crystal & symmetry & case & functional & result & observed \\
\hline
monoclinic Cr₂Se₂S & C2/c & (0 0 1)-oriented surface & r2SCAN+rVV10 & specific surface energy 0.9 J/m² & - \\
cubic FePdAl₂ & Fm3̄m & - & r2SCAN & elastic shear modulus 81 GPa; Young's modulus of elasticity 203 GPa & - \\
Sr2AgGe & Amm2 & - & r2SCAN+rVV10 & elastic shear modulus 19 GPa; Young's modulus of elasticity 50 GPa & - \\
orthorhombic Sr₂VO₄F & Pbca & - & r2SCAN & ρ 4.01 g/cm³; energy above the convex hull of competing phases 50 meV/atom; cohesive energy per atom 5.87 eV/atom & - \\
monoclinic MgNiFeGaO₅ & Cm & - & r2SCAN+U & E(lowest collinear) − E(spin spiral) 12.0 meV per magnetic atom & - \\
tetragonal titanium orthosilicate (TiSiO₄) & I4₁/a & - & r2SCAN & atomic volume 9 Å³/atom & - \\
Cr2MnC & Pnma & - & r2SCAN & compression modulus 200 GPa & - \\
monoclinic Ti₅V₂N₈ & C2/m & double counting: following, bands: r2scan, kelvin: 600 & r2SCAN+DMFT at 600 K & proportion of states on the magnetic ions at the poorer edge of the DMFT band gap, defined as 0 if the gap is absent or set by a broad band 0.00 % & - \\
LiTh3SbO5 & P4/nmm & (103) surface & r2SCAN & specific surface energy 1.0 J/m² & - \\
tetragonal Nb₅Ga₃ & I4/mcm & - & PBEsol & calculated band gap 0.0 eV & band gap = 0 eV (tetragonal, a metal, no gap) \\
Pm3TlN & Pm-3m & - & r2SCAN+rVV10 & atomic volume 24 Å³/atom & - \\
triclinic Ag₂MnCO₂F₅ & P1̄ & - & r2SCANh & atomic volume 14 Å³/atom & - \\